Calculated properties

| compound | symmetry | method | result |
|---|---|---|---|
| MgMnGe2O6 | C2/c | r²SCAN+U | average frequency weighted by the Mg partial VDOS 324 cm⁻¹; average frequency weighted by the Mn partial VDOS 187 cm⁻¹; average frequency weighted by the Ge partial VDOS 297 cm⁻¹; average frequency weighted by the O partial VDOS 475 cm⁻¹ |
| cubic potassium silicofluoride | - | r²SCAN | average frequency weighted by the K partial VDOS 121 cm⁻¹; average frequency weighted by the Si partial VDOS 568 cm⁻¹; average frequency weighted by the F partial VDOS 340 cm⁻¹ |
| K$_{2}$AuPO$_{4}$ | P2$_{1}$/m | r²SCAN | average frequency weighted by the K partial VDOS 124 cm⁻¹; average frequency weighted by the Au partial VDOS 97 cm⁻¹; average frequency weighted by the P partial VDOS 622 cm⁻¹; average frequency weighted by the O partial VDOS 484 cm⁻¹ |
| RhSbS | Pca2$_{1}$ | r²SCAN | average frequency weighted by the Rh partial VDOS 187 cm⁻¹; average frequency weighted by the Sb partial VDOS 163 cm⁻¹; average frequency weighted by the S partial VDOS 292 cm⁻¹ |
| As$_{2}$Te$_{5}$ | C2/m | r²SCAN+rVV10 | DOS-weighted average phonon frequency ω$_{av}$ 103 cm⁻¹; Debye temperature from the mean phonon frequency 197 K; largest phonon band gap 0 cm⁻¹; vibrational zero-point energy 19.1 meV atom⁻¹; c$_{V}$(298 K) 0.216 kJ/(kg K) |
| Sr4MgFe2O6S2 | P-4m2 | r²SCAN | average frequency weighted by the Sr partial VDOS 139 cm⁻¹; average frequency weighted by the Mg partial VDOS 256 cm⁻¹; average frequency weighted by the Fe partial VDOS 265 cm⁻¹; average frequency weighted by the O partial VDOS 372 cm⁻¹; average frequency weighted by the S partial VDOS 207 cm⁻¹ |
| AgZn$_{2}$AlTe$_{4}$ | I$\bar{4}$2m | r²SCAN+rVV10 | average frequency weighted by the Ag partial VDOS 85 cm⁻¹; average frequency weighted by the Zn partial VDOS 134 cm⁻¹; average frequency weighted by the Al partial VDOS 286 cm⁻¹; average frequency weighted by the Te partial VDOS 114 cm⁻¹ |
| Cs$_{2}$S$_{3}$ (dicesium trisulfide) | Cmc2$_{1}$ | r²SCAN+rVV10 | average frequency weighted by the Cs partial VDOS 58 cm⁻¹; average frequency weighted by the S partial VDOS 205 cm⁻¹ |
| SrCaAg$_{2}$As$_{2}$ | P$\bar{3}$m1 | r²SCAN | average frequency weighted by the Sr partial VDOS 104 cm⁻¹; average frequency weighted by the Ca partial VDOS 149 cm⁻¹; average frequency weighted by the Ag partial VDOS 95 cm⁻¹; average frequency weighted by the As partial VDOS 136 cm⁻¹ |
| AgScSnSe$_{4}$ | Imma | r²SCAN+rVV10 | DOS-weighted average phonon frequency ω$_{av}$ 138 cm⁻¹; Debye temperature from the mean phonon frequency 264 K; largest phonon band gap 0 cm⁻¹; vibrational zero-point energy 25.6 meV atom⁻¹; c$_{V}$(298 K) 0.284 kJ/(kg K) |
| Ba$_{2}$GeN$_{2}$ | Cmce | r²SCAN | DOS-weighted average phonon frequency ω$_{av}$ 210 cm⁻¹; Debye temperature from the mean phonon frequency 403 K; largest phonon band gap 132 cm⁻¹; vibrational zero-point energy 39.1 meV atom⁻¹; c$_{V}$(298 K) 0.295 kJ/(kg K) |
| BaSrF$_{4}$ | P4/mmm | r²SCAN | average frequency weighted by the Ba partial VDOS 114 cm⁻¹; average frequency weighted by the Sr partial VDOS 138 cm⁻¹; average frequency weighted by the F partial VDOS 232 cm⁻¹ |
| Ag2B2Se3S | C2 | r²SCAN | average frequency weighted by the Ag partial VDOS 76 cm⁻¹; average frequency weighted by the B partial VDOS 516 cm⁻¹; average frequency weighted by the Se partial VDOS 171 cm⁻¹; average frequency weighted by the S partial VDOS 296 cm⁻¹ |
| Hf$_{6}$Pd$_{7}$Al$_{16}$ | Fm$\bar{3}$m | r²SCAN | average frequency weighted by the Hf partial VDOS 113 cm⁻¹; average frequency weighted by the Pd partial VDOS 142 cm⁻¹; average frequency weighted by the Al partial VDOS 286 cm⁻¹ |
| double perovskite La2ZnIrO6 | - | r²SCAN | average frequency weighted by the La partial VDOS 124 cm⁻¹; average frequency weighted by the Zn partial VDOS 178 cm⁻¹; average frequency weighted by the Ir partial VDOS 184 cm⁻¹; average frequency weighted by the O partial VDOS 384 cm⁻¹ |
| L10 PdHg | - | r²SCAN | average frequency weighted by the Pd partial VDOS 106 cm⁻¹; average frequency weighted by the Hg partial VDOS 87 cm⁻¹ |
| G-phase Ti$_{6}$Co$_{16}$Si$_{7}$ | - | r²SCAN | average frequency weighted by the Ti partial VDOS 195 cm⁻¹; average frequency weighted by the Co partial VDOS 238 cm⁻¹; average frequency weighted by the Si partial VDOS 350 cm⁻¹ |
| BiMnO(PO4) | P21/c | r²SCAN+U | average frequency weighted by the Bi partial VDOS 106 cm⁻¹; average frequency weighted by the Mn partial VDOS 189 cm⁻¹; average frequency weighted by the P partial VDOS 629 cm⁻¹; average frequency weighted by the O partial VDOS 464 cm⁻¹ |
| Cu3PtO6 | R3 | r²SCAN | average frequency weighted by the Cu partial VDOS 227 cm⁻¹; average frequency weighted by the Pt partial VDOS 194 cm⁻¹; average frequency weighted by the O partial VDOS 444 cm⁻¹ |
| MgCl$_{2}$·2H$_{2}$O | C2/m | r²SCAN+rVV10 | average frequency weighted by the Mg partial VDOS 270 cm⁻¹; average frequency weighted by the O partial VDOS 392 cm⁻¹; average frequency weighted by the H partial VDOS 1628 cm⁻¹; average frequency weighted by the Cl partial VDOS 164 cm⁻¹ |
| CuUO4 | P21/c | r²SCAN | average frequency weighted by the Cu partial VDOS 203 cm⁻¹; average frequency weighted by the U partial VDOS 156 cm⁻¹; average frequency weighted by the O partial VDOS 385 cm⁻¹ |
| cotunnite-type manganese difluoride | Pnma | r²SCAN+U | average frequency weighted by the Mn partial VDOS 183 cm⁻¹; average frequency weighted by the F partial VDOS 277 cm⁻¹ |
| HgFe(SCN)$_{4}$ (ferrous mercury thiocyanate) | I$\bar{4}$ | r²SCAN | average frequency weighted by the Hg partial VDOS 54 cm⁻¹; average frequency weighted by the Fe partial VDOS 205 cm⁻¹; average frequency weighted by the C partial VDOS 744 cm⁻¹; average frequency weighted by the N partial VDOS 556 cm⁻¹; average frequency weighted by the S partial VDOS 240 cm⁻¹ |
| Sr$_{2}$ZnBiN | P2$_{1}$/m | r²SCAN+rVV10 | average frequency weighted by the Sr partial VDOS 116 cm⁻¹; average frequency weighted by the Zn partial VDOS 162 cm⁻¹; average frequency weighted by the Bi partial VDOS 78 cm⁻¹; average frequency weighted by the N partial VDOS 359 cm⁻¹ |